Computed values

At the MEAM (force field) level, bcc Fe (space group Im-3m) shows a polycrystalline shear modulus in the Voigt-Reuss-Hill approximation of 86.21 GPa, a VRH-averaged elastic modulus E of 221.9 GPa, a C11 of 242.3 GPa, a C12 of 139.0 GPa, a C44 of 121.5 GPa and a ν_VRH of 0.287. Measurements on Fe (Im-3m) find a shear modulus of 81.6 GPa (293 K, soft), a Young's modulus of 207 GPa (α, bcc, 298 K), a C11 of 237 GPa (bcc, 250 K), a C12 of 141 GPa (α, single crystal), a C44 of 116 GPa (α, 298 K) and a Poisson's ratio of 0.291 (bcc).
According to DFT (PBEsol), InAlSb2 (space group P-4m2) (+1.5% biaxial strain parallel to (001), zero out-of-plane strain) has a total energy per atom referenced to zero strain of 4.595 meV per atom and an avg. in-plane stress (+ = tension) of 1.504 GPa.
According to DFT (r2SCAN), MgZn3O4 (space group Pm) (+0.75% (010) biaxial strain) has a cell parameter a of 5.614 angstrom, a b lattice parameter of 3.208 angstrom, a c lattice constant of 10.78 angstrom, a ρ of 4.945 g cm⁻³, a mean distance to the closest neighbouring atom of 1.974 angstrom and a shortest bond length from Mg to its first coordination sphere of 1.961 angstrom.
According to DFT (PBE), In5AlN6 (space group P3m1) (+1.5% biaxial strain in the (0001) plane, other dimensions held) has a mean distance to the closest neighbouring atom of 2.124 angstrom, a shortest bond length from Al to its first coordination sphere of 1.892 angstrom and a longest Al–neighbour distance in the first coordination sphere of 2.110 angstrom.
According to GFN1-xTB (tight binding), Al2PAs (space group P3m1) (-1% biaxial strain in the (0001) plane) has a volume of 21.2 Å^3/atom.
At the GW (G0W0 from PBE) level, HfSiO4 (space group F-43m) (-0.75% (001) biaxial strain) shows a computed E_g of 6.93 eV. When unstrained HfSiO4 (amorphous) is measured, the band gap is 6.0 eV.
At the DFT-LDA level, In5P2Sb3 (space group Imm2) (under uniaxial strain of +1% in the [010] direction) shows a total energy per atom referenced to zero strain of 0.657 meV per atom and a stress along the uniaxial loading direction (positive for tension) of 0.698 GPa.
At the PET-OMat-S (machine-learned potential) level, WMn (space group R-3m) (remark: not the ground state) shows a formation energy per atom of 0.34 eV atom⁻¹.